First-principles data

Within DFT (LDA), lithium vanadium selenide (LiVSe2) [R3m, no. 160] (remark: doubtful: it includes the strain energy of another functional's geometry) is found to have a formation energy of -1.0 eV/atom.
Within DFT-HSE06, the point defect Nb_V in VNa3O3S [R3c, no. 161] (site fraction 1/4) is found to have a calculated widest gap near the Fermi level of 4.379 eV and a calculated gap between filled and empty levels of 4.379 eV.
A (100) slab of ordered BaSe0.8Te0.2 [Immm, no. 71] (d_slab = 9.4 Å) was studied in BEEF-vdW, where its electron affinity equals 2.5 eV.
calcium gallium germanide (Ca3Ga2Ge4) [C2/m, no. 12] was studied in HISS, where its density of states within about 0.2 eV of the Fermi level equals 0.054 states/eV per atom.
The (110) surface of V5Sb4 [I4/m] (6.9 Å film) was studied in DFT-r2SCAN, where its mean distance to the nearest neighbour equals 2.599 Å, its distance between the film's outermost nuclei equals 4.848 Å and its shortest distance between two atoms equals 2.426 Å.
The (100) surface of Pt2Sn [I4/mmm] (3.9 Å film) was studied in DFT-HSE06, where its density of states within about 0.2 eV of the Fermi level equals 0.354 states/eV per atom.
A (001) slab of Sc-Pd-Ag compound ScPdAg [Cmcm, no. 63] (d_slab = 10.7 Å) was studied in DFT-r2SCAN, where its density of states within about 0.2 eV of the Fermi level equals 0.577 states/eV per atom.
Within DFT-r2SCAN, zirconium rhodium antimonide (ZrRhSb) [F-43m, no. 216] is found to have a bulk modulus of 149 GPa.
Within r2SCAN+rVV10, the (010) surface of LaCoAl [P21/c] (8.8 Å film) is found to have a work function of 3.3 eV.
Sn3Ge3Si4 [Cm] was studied in DFT-r2SCAN, where its lattice constant a equals 13.69 Å, its lattice constant b equals 4.126 Å and its lattice constant c equals 10.11 Å.
Within HSE06+D3(BJ), Cl substituting for S (site 5 of 5) in Sn4S5SeTe2 [Pm] (1 in 10) is found to have a density of states within about 0.4 eV of the Fermi level of 0.171 states/eV per atom.
the Ni-Pb compound Ni3Pb [Pm-3m, no. 221] was studied in DFT-r2SCAN, where its volume equals 13 Å³/atom.
Within DFT-PBEsol, the (101) surface of SrNi4In2 [I4/mcm] (13.8 Å film) is found to have a work function of 3.7 eV.
Within HSEsol, the point defect Ti_Sc in lithium scandium ruthenium oxide (LiSc2RuO6) [P2_1/c, no. 14] (site fraction 1/8) (remark: not the ground state) is found to have a calculated gap between filled and empty levels of 1.101 eV, a net spin moment of the cell of 11 μB and a largest spin moment on one atom of 1.779 μB.
Within DFT-r2SCAN, a (010) slab of Mg-Zn-Al compound Mg2Zn3Al2 [C2/m, no. 12] (d_slab = 10.2 Å) is found to have a surface energy of 1.0 J/m2.
A (10-10) slab of Sc-Pd-Al compound Sc2Pd3Al [P-3m1, no. 164] (d_slab = 3.9 Å) was studied in r2SCAN+D3(BJ), where its work function equals 3.7 eV.
Within HSE12+SOC, a (001) slab of tungsten molybdenum silicide (WMo2Si6) [Fmmm, no. 69] (d_slab = 20.3 Å) (remark: doubtful: it includes the strain energy of another functional's geometry) is found to have a surface energy of 2.6 J/m2.
The point defect P_S (4-fold site) in rhodium sulfide (Rh3S8) [R-3, no. 148] (site fraction 1/24) was studied in optB88-vdW, where its density of states within about 0.4 eV of the Fermi level equals 0.310 states/eV per atom.
Pd substituting for Ir in La2Ir3Ga [R-3m] (1 in 12) was studied in DFT-HSE06, where its substitution energy equals -0.3 eV.
Sn2PbS2Se [Cmc2_1, no. 36] was studied in DFT (LDA) (remark: doubtful: it includes the strain energy of another functional's geometry), where its formation energy equals -0.5 eV/atom.
A (110) slab of ordered W0.1Mo0.9 [P4/mmm, no. 123] (d_slab = 6.6 Å) was studied in HSE12, where its calculated band gap equals 0.0 eV.
Within rVV10, Co4Se4Br3Cl [P1, no. 1] (remark: doubtful: it relaxed to a cell whose proportions differ from the given one's by over 8%) is found to have a volume of 21 Å³/atom.
BiGdSO2 [Cm, no. 8] was studied in DFT-PBEsol, where its density equals 7.204 g/cm³, its mean distance to the nearest neighbour equals 2.314 Å, its lattice constant a equals 8.581 Å, its lattice constant b equals 10.91 Å, its lattice constant c equals 4.251 Å and its β of the conventional cell equals 94.24 °.
The (10-10) surface of BaPd2Au [R-3m] (4.0 Å film) was studied in DFT-HSE06, where its calculated band gap equals 0.0 eV.
Within DFT-PBEsol, the neutral point defect v_Mg in calcium magnesium manganese selenide (CaMg2MnSe4) [Fmmm, no. 69] (pure-element reservoirs, 32-atom supercell) is found to have a formation energy of 2.6 eV.
A (100) slab of ordered PbSe0.8Te0.2 [I4/mmm, no. 139] (d_slab = 8.7 Å) was studied in HISS, where its ionization potential equals 5.1 eV.
Within DFT-HSE06, a (11-20) slab of Mo-Ru-Ni compound Mo2Ru3Ni [P3m1, no. 156] (d_slab = 8.1 Å) is found to have a density of states within about 0.2 eV of the Fermi level of 0.728 states/eV per atom.
A (11-20) slab of AlInAsSb [R3m, no. 160] (d_slab = 4.3 Å) was studied in HISS, where its calculated smallest direct gap equals 2.412 eV.
β-RbSiH3 was studied in DFT-r2SCAN, where its shortest distance between two atoms equals 1.532 Å.
Within DFT-HSE06, the neutral point defect v_C (next to 2 Ta and 4 Ti) in tantalum titanium carbide (TaTi3C4) [Cmmm, no. 65] (pure-element reservoirs, 32-atom supercell) (remark: doubtful: it includes the strain energy of another functional's geometry) is found to have a formation energy of 0.9 eV.
Within r2SCAN-L, a Bi substitutional on Al in chalcopyrite AgAlTe$_2$ (1 in 8) (remark: doubtful: it includes the strain energy of another functional's geometry) is found to have a substitution energy of 1.6 eV.
Within GW (G₀W₀@r2SCAN), a sheet of scandium indium sulfide (ScInS3) [P2_1/m, no. 11] (thickness 1 layer) is found to have a calculated smallest direct gap of 4.146 eV.